Simulation summary

The (C_O + V_O) complex in monoclinic ZrO₂ (charge -1, spin 1/2, on the O site with 4 Zr at a mean 2.21 Å and the O site with 3 Zr at a mean 2.09 Å, about C1 symmetry, nucleus: Zr with 5 O at 2.07 to 2.32 Å and 1 C at 2.10 Å, 3.47 Å from the atom with the most spin) was studied in DFT-HSE06 (remark: hardly checked against measurements for such a metal; the orbital term is left out, and may be large; the isotropic part lacks core polarization), where its ⁹¹Zr anisotropic hyperfine coupling constant b (A∥ = a + 2b) equals -7.21 MHz.